When C8H15ClN2O [No. 2] is calculated with r2SCAN+rVV10, the mean Bader charge (C) is 0.42 e, the mean Bader charge (H) is 0.08 e, the mean Bader charge (O) is -1.14 e, the mean Bader charge (N) is -1.33 e and the mean Bader charge (Cl) is -0.80 e.
We ran r2SCAN on YZnGa [P-6m2] and found that its volume is 20.1 Å³/atom.
We ran r2SCAN on MnRh5Zn4 [P4/mmm] (remark: metallic, and in good metals electrons carry most of the heat) and found that its bulk over shear modulus is 2.34, its longitudinal sound speed is 5.40 km/s, its transverse sound speed is 2.82 km/s, its mean sound speed is 3.15 km/s, its Debye temperature is 395 K and its minimum lattice thermal conductivity is 1.1 W/(m K).
We ran r2SCAN + SOC on Fe3Co2Ir [No. 65] and found that its magnetic anisotropy constant is 1.55 MJ/m³, its magnetic anisotropy energy is 0.14 meV per magnetic atom, its magnetic anisotropy field is 1.8 T, its magnetic hardness parameter is 0.63, its bound on the energy product is 976 kJ/m³ and its spin magnetisation is 2.22 T.
When Tc3Se4Cl [No. 2] is calculated with r2SCAN+rVV10, the field gradient Vzz (Cl) is 17.9 ×10²¹ V/m², the field gradient's asymmetry (Cl) is 0.03, the quadrupole coupling size (Cl) is 35.5 MHz and the highest NQR line (Cl) is 17.7 MHz.
When Pd2Zn3Al2 [No. 12] is calculated with r2SCAN, the interband ε2 (0.5 eV) is 33, the interband ε2 (0.75 eV) is 32, the interband ε2 (1 eV) is 33, the interband ε2 (1.25 eV) is 30, the interband ε2 (1.5 eV) is 29 and the interband ε2 (2 eV) is 21.
When NbGa2Al [No. 139] is calculated with r2SCAN, the reflectance (450 nm) is 53 %, the reflectance (550 nm) is 51 %, the reflectance (633 nm) is 51 % and the reflectance (650 nm) is 52 %.
When Rh3Cu [No. 12] is calculated with r2SCAN, the permittivity at 633 nm (ε1) is -31 and the permittivity at 633 nm (ε2) is 30.